single Sb adatom at a close-packed step of Ta(110) by GGA-PBEsol (remark: the same calculation in r2SCAN+rVV10 missed its lab check on barriers) => upper-terrace diffusion barrier (hopping) 0.399 eV, ledge diffusion barrier, hopping at the foot of the step 0.616 eV, descent saddle-point energy for the hop mechanism, relative to the upper-edge adsorption site 1.003 eV, ES barrier for descent by hopping, E_saddle(step) − E_saddle(terrace) 0.652 eV, E_ex for descent of the step (from the upper edge) 0.926 eV, saddle-point energy for step descent by exchange relative to the terrace-diffusion saddle point 0.575 eV
single Fe adatom at a close-packed step of fcc Co(100) by r2SCAN+rVV10 (remark: this method missed its lab check on barriers) => upper-terrace diffusion barrier (hopping) 0.571 eV, ledge diffusion barrier, hopping at the foot of the step 0.334 eV, descent saddle-point energy for the hop mechanism, relative to the upper-edge adsorption site 0.895 eV, ES barrier for descent by hopping, E_saddle(step) − E_saddle(terrace) 0.366 eV, E_ex for descent of the step (from the upper edge) 0.651 eV, saddle-point energy for step descent by exchange relative to the terrace-diffusion saddle point 0.122 eV
single Mg adatom at a close-packed step of Pt(100) by r2SCAN+rVV10 (remark: this method missed its lab check on barriers; the program warned about an electronic state) => upper-terrace diffusion barrier (hopping) 0.786 eV, ledge diffusion barrier, hopping at the foot of the step 0.467 eV, descent saddle-point energy for the hop mechanism, relative to the upper-edge adsorption site 0.933 eV, ES barrier for descent by hopping, E_saddle(step) − E_saddle(terrace) 0.293 eV, E_ex for descent of the step (from the upper edge) 1.113 eV, saddle-point energy for step descent by exchange relative to the terrace-diffusion saddle point 0.473 eV
single Zn adatom at a close-packed step of Mo(110) by r2SCAN+rVV10 (remark: this method missed its lab check on barriers; the slab's magnetism may be an artefact) => upper-terrace diffusion barrier (hopping) 0.265 eV, ledge diffusion barrier, hopping at the foot of the step 0.372 eV, descent saddle-point energy for the hop mechanism, relative to the upper-edge adsorption site 0.511 eV, ES barrier for descent by hopping, E_saddle(step) − E_saddle(terrace) 0.337 eV
adsorbed Pd monomer at a type-B step (triangular microfacet) on Ir(111) by r2SCAN+rVV10 (remark: this method missed its lab check on barriers; the program warned about an electronic state) => upper-terrace diffusion barrier (hopping) 0.214 eV, descent saddle-point energy for the hop mechanism, relative to the upper-edge adsorption site 0.565 eV, ES barrier for descent by hopping, E_saddle(step) − E_saddle(terrace) 0.317 eV
single Nb adatom at an A step (with a square microfacet) of Pd(111) by r2SCAN+rVV10 (remark: this method missed its lab check on barriers; the adatom is metastable, as it's lower once it enters or rearranges the surface; the slab's magnetism may be an artefact) => upper-terrace diffusion barrier (hopping) 0.081 eV, ledge diffusion barrier, hopping at the foot of the step 0.795 eV, descent saddle-point energy for the hop mechanism, relative to the upper-edge adsorption site 1.548 eV, ES barrier for descent by hopping, E_saddle(step) − E_saddle(terrace) 1.467 eV, E_ex for descent of the step (from the upper edge) 0.314 eV, saddle-point energy for step descent by exchange relative to the terrace-diffusion saddle point 0.234 eV
a single Cr adatom at a close-packed step of Au(100) by r2SCAN+rVV10 (remark: this method missed its lab check on barriers) => upper-terrace diffusion barrier (hopping) 0.686 eV, ledge diffusion barrier, hopping at the foot of the step 0.425 eV, descent saddle-point energy for the hop mechanism, relative to the upper-edge adsorption site 0.898 eV, ES barrier for descent by hopping, E_saddle(step) − E_saddle(terrace) 0.250 eV, E_ex for descent of the step (from the upper edge) 0.361 eV, saddle-point energy for step descent by exchange relative to the terrace-diffusion saddle point -0.287 eV